Simulation summary

r2SCAN on HSE06 geometries run on cubic BN, titanium-on-boron substitution, charge 0, spin 1/2, about D2d symmetry, nucleus: N with 3 B at 1.52 to 1.53 Å and 1 Ti at 1.85 Å, 1.85 Å from the atom with the most spin, mean of 4 alike finished: quadrupole coupling eQVzz/h of ¹⁴N = -2.73 MHz, net spin on the atom (in its Voronoi cell) = 0.016 electrons